Crystal, Symmetry, Case, Functional, Remark, Result
Si3N4 on polar GaN surfaces, -, N atom (bonded to 4 Ga at 1.93 to 1.97 Å; 3.2 Å from the defect's centre; 5.9 Å into the GaN from the interface at the N face (000-1) of GaN) at an N vacancy (charge -1; 6.0 Å into the GaN from the interface at the N face (000-1) of GaN) in a stack, HSE06 ΔSCF, atoms' shifts narrowly missed their lab check; one small model of the interface, ΔBE(N 1s) vs. the interior average of defect-free GaN -0.57 eV
α-cristobalite SiO2(101) with 2.4 OSiMe3 and 2.4 OH per nm², -, "N atom (in a molecule with no bond to the surface; bonded to 2 C and Sn; one of 3 alike) of intact adsorbed Sn(NMe2)4, coverage 0.61 per nm²", HSE06 ΔSCF on r2SCAN+rVV10 geometries, "not checked against measurements; one of several forms of this termination; at best metastable, as a reacted form is lower", shift in N 1s binding energy from that of N bonded to 2 C and Sn in tetrakis(dimethylamido)tin(IV) vapour -0.53 eV
bare TiN(100), -, "N atom (in C10H24N3W; bonded to C and W, and to Ti of the surface) of the adsorbed product of the step W(NtBu)2(NMe2)2 → W(NtBu)2(NMe2)* + NMe2*, coverage 0.86 per nm²", RPBE ΔSCF on r2SCAN+rVV10 geometries, not checked against measurements; the product may have lower forms, "core-level N 1s binding-energy shift (relative to N bonded to C and W in gaseous W(NtBu)2(NMe2)2, after adding the adsorbate-free surface's work function) -1.87 eV"
bare Pd(111), -, "N atom (in C6H18N3Si; bonded to 2 C and Si) of reacted SiH(NMe2)3 (split into C6H18N3Si (on Pd) and H (on Pd)), coverage 0.95 per nm²", RPBE ΔSCF on r2SCAN+rVV10 geometries, not checked against measurements; other products may be lower, work-function-corrected N 1s BE shift (adsorbate-free surface Φ added) relative to N coordinated to 2 C and one Si in tris(dimethylamino)silane (TDMAS) vapor -0.35 eV
monoclinic ZrO2, P21/c, "La-N pair (La_Zr–N_O), charge 0, on the O site with 4 Zr at 2.15 to 2.27 Å, atom: N with 1 O at 1.52 Å, 3 Zr at 2.11 to 2.38 Å and 1 La at 2.48 Å, part of the defect", r2SCAN ΔSCF, such values missed their lab check, N 1s core-level binding energy shift relative to substitutional N on the O site in charge state -1 2.95 eV; initial-state N 1s binding-energy shift with respect to the N_O defect with charge -1 2.57 eV; final-state relaxation contribution to the N 1s BE shift (reference: N on the O sublattice at charge -1) 0.38 eV
GaN, -, "Mg-Sc pair (Mg_Ga–Sc_Ga), charge -1, atom: N with 2 Ga at 1.90 Å, 1 Mg at 2.03 Å and 1 Sc at 2.03 Å, 2.0 Å from the defect", r2SCAN ΔSCF, such values missed their lab check, N 1s XPS chemical shift relative to the defect-free host -1.37 eV; initial-state N 1s binding-energy shift with respect to the pristine crystal -1.48 eV; final-state contribution to the N 1s core-level shift relative to the perfect crystal 0.11 eV
pristine copper (111) substrate, -, "N atom (bonded to 2 H and N, and to Cu of the surface) of intact adsorbed tBuNHNH2, coverage = 1.14/nm2", RPBE ΔSCF on r2SCAN+rVV10 geometries, not checked against measurements, "core-level N 1s binding-energy shift (relative to N bonded to 2 H and N in gaseous tBuNHNH2, after adding the adsorbate-free surface's work function) 0.05 eV"
pseudomorphic Al0.25Ga0.75N on GaN(0001), -, N atom (bonded to 3 Ga at 1.91 to 1.97 Å and 1 Al at 1.93 Å; 2.3 Å from the defect's centre; 1.6 Å into the Al0.25Ga0.75N from the interface at the N face (000-1) of GaN) at interstitial H (charge -1; 0.3 Å into the Al0.25Ga0.75N from the interface at the N face (000-1) of GaN) in a stack, r2SCAN ΔSCF on HSE06 geometries, atoms' shifts narrowly missed their lab check; one small model of the interface; the alloy is an ordered stand-in, N 1s binding energy shift with respect to the same atom without the defect -0.77 eV
"H/Ge(100)-(2×1) (1 ML, one H per dimer atom)", -, "N atom (in F2N; bonded to 2 F, and to Ge of the surface) of reacted NF3 (split into F2N (on Ge) and F (on Ge)), coverage = 0.78/nm2", PBEsol ΔSCF on r2SCAN+rVV10 geometries, "not checked against measurements; other products may be lower; less sure, as electrons probably drifted into a level that the hole pulls down", N 1s core-level shift with respect to N bound to 3 F atoms in gaseous NF3 -7.72 eV
Si2N2O on (001) silicon, -, N atom (bonded to 4 Si at 1.84 to 1.88 Å; 1.8 Å from the defect's centre; 2.9 Å into the amorphous Si2N2O from the interface) at a Si dangling bond (backed by two N and one O) (charge +1; 3.6 Å into the amorphous Si2N2O from the interface) in a stack, HSE06 ΔSCF, atoms' shifts narrowly missed their lab check; one small model of the interface, N 1s core-level shift with respect to the mean binding energy in the interior of a-Si2N2O without the defect 1.87 eV
hydroxylated (-111) facet of m-HfO2 bearing 2.3 terminal and 2.3 bridging OH groups plus 2.3 adsorbed H2O per nm², -, "N atom (in C4H13N2Si; bonded to 2 C and Si, and to Hf of the surface) of the adsorbed product of the step O-H* + SiH(NMe2)3 → O-SiH(NMe2)2* + HNMe2, coverage = 0.76/nm2", HSE06 ΔSCF on r2SCAN+rVV10 geometries, not checked against measurements; the product may have lower forms, N 1s core-level shift (CLS) referenced to N with 2 C and one Si as bonded neighbors in the free tris(dimethylamino)silane (3DMAS) molecule -0.05 eV
wurtzite AlN, P63mc, "Li on Al's site next to a vacancy of N, charge -1, atom: N with 3 Al at 1.82 to 1.83 Å and 1 Li at 1.97 Å, 2.0 Å from the defect", HSE06 ΔSCF on r2SCAN geometries, such values missed their lab check, N 1s XPS chemical shift relative to the defect-free host -1.64 eV
bare GaAs(110), -, "N atom (bonded to 2 C and Si, and to Ga of the surface) of intact adsorbed SiMe2(NMe2)2, coverage 0.74 per nm²", HSE06 ΔSCF on r2SCAN+rVV10 geometries, not checked against measurements, N 1s CLS (ref.: N bonded to 2 C and 1 Si in BDMADMS gas) 0.71 eV
SiO2-on-Si3N4 structure, -, N atom (bonded to 2 Si at 1.66 to 1.70 Å and 1 As at 2.04 Å; bonded to the added As; 1.8 Å into the amorphous Si3N4 from the interface) at a Si dangling bond (backed by two N and one O) with As in place of the Si (charge 0; 0.4 Å into the amorphous Si3N4 from the interface) in a stack, PBEsol ΔSCF on HSE06 geometries, atoms' shifts narrowly missed their lab check; one small model of the interface, "N 1s core-level shift with respect to the mean binding energy in the interior of a-Si3N4 without the defect -0.14 eV; initial-state contribution to the N 1s core-level shift relative to the mean line position inside defect-free amorphous Si3N4 0.07 eV; total minus initial-state N 1s BE shift, both measured from the mean line inside the amorphous Si3N4 with the defect absent -0.21 eV"
SiO2 on polar Al0.25Ga0.75N surfaces, -, N atom (bonded to 2 Al at 1.80 Å and 1 Ga at 1.85 Å; 0.0 Å from the defect's centre; 1.1 Å into the Al0.25Ga0.75N from the interface at the N face (000-1) of Al0.25Ga0.75N) at an N dangling bond (backed by two Al and one Ga) (charge -1; 1.1 Å into the Al0.25Ga0.75N from the interface at the N face (000-1) of Al0.25Ga0.75N) in a stack, HSE06 ΔSCF, atoms' shifts narrowly missed their lab check; one small model of the interface, N 1s binding energy shift with respect to the same atom without the defect -2.84 eV
bare Ru(0001), -, "N atom (bonded to 2 C and Zr) of intact adsorbed ZrCp(NMe2)3, coverage 0.99 per nm²", r2SCAN ΔSCF on r2SCAN+rVV10 geometries, "not checked against measurements; partly dissociated, with a bond stretched by over 18%; the hole is probably overscreened in this small cell; a charge-transfer final state, so the main line may lie higher", "core-level N 1s binding-energy shift (relative to N bonded to 2 C and Zr in gaseous ZrCp(NMe2)3, a mean over 3 such atoms, after adding the adsorbate-free surface's work function) 0.28 eV; final-state (screening) part of the N 1s shift (relative to N bonded to 2 C and Zr in gaseous ZrCp(NMe2)3, a mean over 3 such atoms, after adding the adsorbate-free surface's work function) -1.57 eV"